When the (10-10) Holt-type IDB in hexagonal gallium nitride in P63mc, No. 186 (after sliding sideways from the ideal structure, repeated every 30 Å) is calculated with TASK on r2SCAN geometries (remark: not checked against measurements), the calculated reference band gap, defect-free bulk is 3.110 eV. When the coherent (111) twin boundary in cubic carbon in Fd-3m, No. 227 (repeated every 35 Å) is calculated with HSE06 on r2SCAN geometries (remark: not checked against measurements), the calculated reference band gap, defect-free bulk is 5.296 eV. When the coherent (111) twin boundary in cubic boron arsenide in F-43m, No. 216 (a rotation twin, under 3% compressive strain along the plane's normal, counting the work against that constant stress, repeated every 35 Å) is calculated with HSE06 on r2SCAN geometries (remark: not checked against measurements), the calculated reference band gap, defect-free bulk is 1.592 eV. When the I_2 stacking fault on (0001) in hexagonal indium arsenide in P63mc, No. 186 (repeated every 50 Å) is calculated with HSE06 on r2SCAN geometries, the calculated reference band gap, defect-free bulk is 0.395 eV. When the cubic stacking band of 4 layers on (0001) in hexagonal gallium phosphide in P63mc, No. 186 (both faces together, repeated every 57 Å) is calculated with r²SCAN (remark: not checked against measurements), the calculated reference band gap, defect-free bulk is 1.741 eV. We ran r²SCAN on the cubic stacking band of 4 layers on (0001) in hexagonal germanium in P63/mmc, No. 194 (both faces together, repeated every 59 Å) (remark: not checked against measurements) and found that its calculated reference band gap, defect-free bulk is 0.097 eV. We ran HSE06 on r2SCAN geometries on the (10-10) Holt-type IDB in hexagonal silicon carbide in P63mc, No. 186 (after sliding sideways from the ideal structure, repeated every 30 Å) (remark: not checked against measurements) and found that its calculated reference band gap, defect-free bulk is 3.160 eV. We ran HSE06 on r2SCAN geometries on the I1 stacking fault on (0001) in Si in P63/mmc (repeated every 48 Å) and found that its calculated reference band gap, defect-free bulk is 0.970 eV. We ran r²SCAN on the inversion domain boundary of the type IDB* on (10-10) in AlN in P63mc (under 3% compressive strain along the plane's normal, counting the work against that constant stress, repeated every 28 Å) (remark: not checked against measurements) and found that its calculated reference band gap, defect-free bulk is 5.243 eV. When the intrinsic stacking fault on (111) in GaSb in F-43m (under 3% tensile strain along the plane's normal, counting the work against that constant stress, repeated every 51 Å) is calculated with r²SCAN (remark: not checked against measurements), the calculated reference band gap, defect-free bulk is 0.125 eV. When the intrinsic stacking fault on (111) in AlSb in F-43m (under 2% compressive biaxial strain in the plane, repeated every 50 Å) is calculated with TASK on r2SCAN geometries (remark: not checked against measurements), the calculated reference band gap, defect-free bulk is 1.937 eV. We ran r²SCAN on the I_2 stacking fault on (0001) in hexagonal cadmium sulfide in P63mc, No. 186 (under 3% compressive strain along the plane's normal, counting the work against that constant stress, repeated every 53 Å) (remark: not checked against measurements) and found that its calculated reference band gap, defect-free bulk is 1.724 eV. We ran HSE06 on r2SCAN geometries on the extrinsic stacking fault (ESF) on (111) in cubic beryllium telluride in F-43m, No. 216 (repeated every 52 Å) and found that its calculated reference band gap, defect-free bulk is 2.690 eV. We ran HSE06 on r2SCAN geometries on the coherent twin boundary on (111) in AlP in F-43m (a rotation twin, repeated every 35 Å) (remark: not checked against measurements) and found that its calculated reference band gap, defect-free bulk is 2.281 eV. We ran HSE06 on r2SCAN geometries on the coherent twin boundary on (111) in AlAs in F-43m (a rotation twin, under 2% tensile biaxial strain in the plane, repeated every 36 Å) (remark: not checked against measurements) and found that its calculated reference band gap, defect-free bulk is 1.967 eV. When the inclusion of four hexagonally stacked layers on (111) in BN in F-43m (both faces together, repeated every 52 Å) is calculated with HSE06 on r2SCAN geometries (remark: not checked against measurements), the calculated reference band gap, defect-free bulk is 5.789 eV. When the intrinsic I_1 fault on the (0001) plane in hexagonal gallium arsenide in P63mc, No. 186 (repeated every 49 Å) is calculated with r²SCAN (remark: not checked against measurements), the calculated reference band gap, defect-free bulk is 0.964 eV. We ran HSE06 on r2SCAN geometries on the twin lamella three spacings thick on (111) in ZnS in F-43m (both faces together, repeated every 56 Å) (remark: not checked against measurements) and found that its calculated reference band gap, defect-free bulk is 3.376 eV. We ran HSE06 on r2SCAN geometries on the IDB*-type inversion domain boundary on the (11-20) plane of hexagonal indium phosphide in P63mc, No. 186 (repeated every 30 Å) (remark: not checked against measurements) and found that its calculated reference band gap, defect-free bulk is 1.414 eV. When the intrinsic stacking fault on (111) in ZnSe in F-43m (repeated every 46 Å) is calculated with HSE06 on r2SCAN geometries, the calculated reference band gap, defect-free bulk is 2.420 eV. We ran HSE06 on r2SCAN geometries on the cation-centered coherent twin boundary (CTB) on (111) in cubic lead selenide in Fm-3m, No. 225 (repeated every 28 Å) (remark: not checked against measurements) and found that its calculated reference band gap, defect-free bulk is 0.786 eV. We ran HSE06 on r2SCAN geometries on the IDB*-type inversion domain boundary on the (11-20) plane of hexagonal cadmium selenide in P63mc, No. 186 (after sliding sideways from the ideal structure, repeated every 30 Å) (remark: not checked against measurements) and found that its calculated reference band gap, defect-free bulk is 1.545 eV. When the shifted antiphase boundary (APB) on the (110) plane of cubic zinc telluride in F-43m, No. 216 (after sliding sideways from the ideal structure, repeated every 30 Å) is calculated with TASK on r2SCAN geometries (remark: not checked against measurements), the calculated reference band gap, defect-free bulk is 2.664 eV.